Computed values

In2SnBi2 (C2/m)
functional: HSE06 hybrid DFT
remark: doubtful
formation energy from the elements: 0.06 eV/atom

Hf2Zr2TiSe10 (Cm), nanosheet, 1 monolayer
functional: r2SCAN meta-GGA
remark: doubtful: it includes the strain energy of another functional's geometry
formation energy from the elements: -1.48 eV/atom

La3ScAs4Te4 (Pm)
functional: vdW-DF3-opt2
remark: doubtful: it includes the strain energy of another functional's geometry
formation energy from the elements: -1.24 eV/atom

WMo2S3Te3 (Cm), nanosheet, 1 monolayer
functional: rVV10
formation energy from the elements: -0.36 eV/atom